Computed values

Compound; Space group; System; measured; Theory; Remark; Result
MnP-type PdSi; Pnma; +1.5% biaxial strain in the (001) plane; -; DFT-r2SCAN; -; density of states N(E) averaged over approximately E_F ± 0.2 eV 0.231 states/eV per atom
Bi2TiAlO6; R3; -; -; DFT-PBEsol; -; density of states N(E) averaged over approximately E_F ± 0.2 eV 0.359 states/eV per atom
rock-salt SnSb; Fm-3m; -; -; DFT-PBEsol; -; "density of states N(E) averaged over approximately E_F ± 0.2 eV 0.434 states/eV per atom; mean magnitude of the group velocity on the Fermi surface 13.76 10⁵ m/s; isotropic shear modulus μ (Hill approximation) 25.22 GPa; modulus of elasticity (Hill average) 66.33 GPa; stiffness matrix element C11 137.0 GPa; stiffness matrix element C12 21.10 GPa"
ReMoS2Te2; P3m1; +1.6% biaxial strain in the (0001) plane; -; PBE+D3(BJ); -; "density of states N(E) averaged over approximately E_F ± 0.2 eV 0.478 states/eV per atom; strain energy per atom 5.006 meV per atom; average in-plane stress (tensile positive) 2.423 GPa"
CaZn2; P6/mmm; (0001) plane strained biaxially by +2%, remaining dimensions unchanged; -; PBE+D3(BJ); -; "density of states N(E) averaged over approximately E_F ± 0.2 eV 0.683 states/eV per atom; mean magnitude of the group velocity on the Fermi surface 5.957 10⁵ m/s"
Mo2CoS4; C2/m; +1% equibiaxial strain in (001); -; DFT-PBEsol; -; "density of states N(E) averaged over approximately E_F ± 0.2 eV 0.530 states/eV per atom; strain energy per atom 2.126 meV per atom; average in-plane stress (tensile positive) 2.383 GPa"
NbMoN2; P-3m1; +2.4% biaxial strain in the (10-10) plane; -; rev-vdW-DF2; -; "density of states N(E) averaged over approximately E_F ± 0.2 eV 0.442 states/eV per atom; mean magnitude of the group velocity on the Fermi surface 5.373 10⁵ m/s"
HfMoS4; P-6m2; -; -; optB88-vdW; doubtful; density of states N(E) averaged over approximately E_F ± 0.2 eV 0.134 states/eV per atom
HfGa; P-6m2; -; -; vdW-DF-cx; -; "density of states N(E) averaged over approximately E_F ± 0.2 eV 1.048 states/eV per atom; mean magnitude of the group velocity on the Fermi surface 3.971 10⁵ m/s"
MoSiC2; P3m1; +2.4% equibiaxial strain in (0001); -; DFT-r2SCAN; -; "density of states N(E) averaged over approximately E_F ± 0.2 eV 0.297 states/eV per atom; mean magnitude of the group velocity on the Fermi surface 3.410 10⁵ m/s; strain energy per atom 18.70 meV per atom; average in-plane stress (tensile positive) 10.22 GPa"
Hg2O; Pn-3m; -; -; PBE+D3(BJ); doubtful; density of states N(E) averaged over approximately E_F ± 0.2 eV 0.224 states/eV per atom
LaIn2SiGe; I4mm; -; -; DFT-r2SCAN; -; density of states N(E) averaged over approximately E_F ± 0.2 eV 0.522 states/eV per atom
TaNb3C3; R3m; +0.5% equibiaxial strain in (0001); -; DFT-PBEsol; -; density of states N(E) averaged over approximately E_F ± 0.2 eV 0.367 states/eV per atom
ZrWN2; P4/mmm; -; -; DFT-PBE; -; "density of states N(E) averaged over approximately E_F ± 0.2 eV 0.557 states/eV per atom; mean magnitude of the group velocity on the Fermi surface 6.078 10⁵ m/s"
WSnTe4; P3m1; -; -; rVV10; -; density of states N(E) averaged over approximately E_F ± 0.2 eV 0.675 states/eV per atom
ZrWC2; P-6m2; +1.2% equibiaxial strain in (0001); -; DFT-PBE; -; "density of states N(E) averaged over approximately E_F ± 0.2 eV 0.633 states/eV per atom; mean magnitude of the group velocity on the Fermi surface 2.994 10⁵ m/s"
beta′-AgZn; -; -; -; revTPSS; -; "density of states N(E) averaged over approximately E_F ± 0.2 eV 0.237 states/eV per atom; mean magnitude of the group velocity on the Fermi surface 14.21 10⁵ m/s"
Au; -; -; -; WC; -; "density of states N(E) averaged over approximately E_F ± 0.2 eV 0.278 states/eV per atom; mean magnitude of the group velocity on the Fermi surface 13.76 10⁵ m/s"
Ni2In-type FeNiGe; -; +2.4% equibiaxial strain in (11-20); -; DFT (LDA); -; "density of states N(E) averaged over approximately E_F ± 0.2 eV 1.146 states/eV per atom; spin polarization near E_F -51.08 %; largest on-site spin moment 1.615 μB"
W4Mo; C2/m; +2.4% equibiaxial strain in (100); -; DFT-PBEsol; -; "density of states N(E) averaged over approximately E_F ± 0.2 eV 0.499 states/eV per atom; strain energy per atom 29.07 meV per atom; average in-plane stress (tensile positive) 12.12 GPa"
ZrOTe; I-4m2; -; -; DFT-PBE; doubtful; density of states N(E) averaged over approximately E_F ± 0.2 eV 0.169 states/eV per atom
Co2NiSi6; I4/mmm; -; -; LAK; -; density of states N(E) averaged over approximately E_F ± 0.2 eV 0.232 states/eV per atom
PdFe2Co; P3m1; -; -; r²SCAN+rVV10; -; "density of states N(E) averaged over approximately E_F ± 0.2 eV 0.608 states/eV per atom; mean magnitude of the group velocity on the Fermi surface 3.789 10⁵ m/s; spin polarization near E_F -54.91 %; largest on-site spin moment 3.026 μB"
La2PtO4; I4/mmm; -; -; DFT-PBEsol; doubtful; density of states N(E) averaged over approximately E_F ± 0.2 eV 0.281 states/eV per atom
LaIr5; P6/mmm; on the lattice of LaCu5; -; DFT-r2SCAN; -; density of states N(E) averaged over approximately E_F ± 0.2 eV 1.039 states/eV per atom
ZrTi2O; Cmmm; -; -; TPSS; -; density of states N(E) averaged over approximately E_F ± 0.2 eV 0.698 states/eV per atom
Si4Ge3C; P-43m; under uniaxial strain of +1% in the [111] direction; -; SCAN; -; density of states N(E) averaged over approximately E_F ± 0.2 eV 0.041 states/eV per atom
SbTaSe4; P-6m2; -; -; DFT (LDA); -; density of states N(E) averaged over approximately E_F ± 0.2 eV 0.650 states/eV per atom
CdVN2; R-3m; -; -; DFT-PBE; -; "density of states N(E) averaged over approximately E_F ± 0.2 eV 0.443 states/eV per atom; mean magnitude of the group velocity on the Fermi surface 1.990 10⁵ m/s; spin polarization near E_F 77.38 %; largest on-site spin moment 0.937 μB"
YbTiWO6; P4mm; -; -; DFT-PBE; -; density of states N(E) averaged over approximately E_F ± 0.2 eV 0.744 states/eV per atom
corundum V2O3; R-3c; -; ordered moment = 1.2 μB (for V); DFT-r2SCAN; doubtful: the cells may be in different spin or electronic states, so their differences needn't come from the stated change; "density of states N(E) averaged over approximately E_F ± 0.2 eV 0.522 states/eV per atom; spin polarization near E_F 36.91 %; largest on-site spin moment 1.232 μB"
HfTiNbN3; I4mm; under uniaxial strain of +1% in the [110] direction; -; r²SCAN+SOC; -; density of states N(E) averaged over approximately E_F ± 0.2 eV 0.367 states/eV per atom